Calculated properties

| compound | symmetry | method | bulk modulus K [GPa] |
|---|---|---|---|
| MgNi3B | Pm-3m, No. 221 | r2SCAN+rVV10 | 168 |